tetragonal B₂CrTa₂ (P4/mbm), hole carriers | r2SCAN + spin-orbit coupling (remark: The undoped crystal's own electrons and holes change the coefficient by 10 μV/K or more up to 10²¹ per cm³ at 300 K, up to 10²¹ at 600 K and up to 10²¹ at 900 K, and the second set's often at heavier doping and lower temperature too. Those values hang on the overlap, and on giving electrons and holes the same relaxation time. r2SCAN can close a real gap) | highest power factor normalised by the relaxation time at room temperature: 2.5 ×10¹⁰ W/(m K² s) | highest power factor normalised by the relaxation time at 600 K: 4.9 ×10¹⁰ W/(m K² s) | highest power factor normalised by the relaxation time at 900 K: 4.1 ×10¹⁰ W/(m K² s)
hexagonal InNiY (P6̄2m) | r2SCAN | T_c assuming an effective Coulomb repulsion μ* of 0.10: 3.1 K | T_c assuming an effective Coulomb repulsion μ* of 0.16: 1.3 K
tetragonal Co₂O₆Te (P4₂/mnm) | r2SCAN+U | Co c-axis RMS displacement at 298 K: 0.043 Å | rms vibrational amplitude of cobalt in a direction perpendicular to c at 298 K: 0.048 Å | Te c-axis RMS displacement at 298 K: 0.040 Å | rms vibrational amplitude of tellurium in a direction perpendicular to c at 298 K: 0.044 Å | O c-axis RMS displacement at 298 K: 0.055 Å | rms vibrational amplitude of oxygen in a direction perpendicular to c at 298 K: 0.072 Å
monoclinic CdHgO₂ (C2/m) | r2SCAN | vib. free energy (50 K): 46 meV per atom | vib. free energy (100 K): 41 meV per atom | vib. free energy (200 K): 23 meV per atom | vib. free energy (298 K): -5 meV per atom | vib. free energy (600 K): -129 meV per atom | vib. free energy (1000 K): -351 meV per atom